- thermal ALD of Ni on Ni(111) from Ni(dmap)2, then CH3CH2I, then H2, doses: 10 Pa for 2 s then 100 Pa for 10 s then 100 Pa for 10 s, with 5 s purges, dmap: 1-dimethylamino-2-propoxide: a mean-field microkinetic model on rev-vdW-DF2 (worse than guessing on published processes) (remark: this model missed its lab check; may miss an oxide, with no Hubbard U; the model has no sink for the precursor's carbon, so any that stays limits growth; self-limited growth, with solid C favoured; not yet steady) net Ni growth per cycle (100 °C) 0.16 atoms/nm²
- thermal ALD of NiSi on Ni/Si-terminated NiSi(010) (axes b < a < c) from Ni(acac)2, then SiH3Cl, doses: 10 Pa for 2 s then 100 Pa for 10 s, with 5 s purges, acac: acetylacetonate: a mean-field microkinetic model on RPBE//rev-vdW-DF2 (worse than guessing on published processes) (remark: this model missed its lab check; may include a sideways shift of the top layer, which this method favours; the precursor already loosens a ligand as it lands; the model has no sink for the precursor's carbon, so any that stays limits growth; saturation is unsure, as dense layers rebuild the surface; no growth of NiSi, with solid SiO2 favoured; that may be false, as this functional puts deposition too far uphill) net Ni growth per cycle (100 °C) 0.00 atoms/nm², net Si growth per cycle (100 °C) 0.0055 atoms/nm², net Ni growth per cycle (200 °C) 0.00 atoms/nm², net Si growth per cycle (200 °C) 0.00 atoms/nm², net Ni growth per cycle (300 °C) 0.00 atoms/nm², net Si growth per cycle (300 °C) 0.00 atoms/nm²